DFT results

Rb2CdFCl3 (space group Immm), (100) surface, 11.1 Å film; HSE06; average distance from each atom to its closest neighbor: 2.690 Å; geometric slab thickness excluding atomic radii: 9.581 Å; smallest interatomic separation: 2.146 Å
Cd5HgS2Se4 (space group P3), silver dopant on a cadmium site (Ag_Cd) (next to 1 S and 3 Se), 1 in every 15 substituted; HSE06; calculated largest spacing between adjacent energy levels near the Fermi level: 1.017 eV; calculated electronic gap between occupied and empty levels: 0.000 eV; largest atomic spin magnetic moment: 0.149 μ_B
hafnium tantalum molybdenum silicide (Hf2TaMoSi2) (space group Pmc21), (1 1 0) surface, 9.7 Å slab; r²SCAN+D3(BJ)-ATM+SOC; density of states N(E) averaged over approximately EF ± 0.2 eV: 0.588 states/eV per atom
ZrS2Br2 (space group P-1), sheet, 1 layer; r²SCAN+D3(BJ); EA: 4.54 eV
In4P3As (11-20) surface (space group P3m1), 4.2 Å slab; HISS; calculated Eg: 2.86 eV
beta-platinum dioxide (1 0 0) surface, 8.9 Å slab; HISS; calculated minimum direct band gap: 0.999 eV
Pb3S2Se (space group P21/m), (010) surface, 12.0 Å film; MACE-MPA-0 (machine-learned potential); surface energy: 0.13 J/m^2
antifluorite Mg2Ge (space group Fm-3m), Mo substituting for Mg, 1 in 32; HSE06 (remark: doubtful: it includes the strain energy of another functional's geometry); energy of substitution: 2.63 eV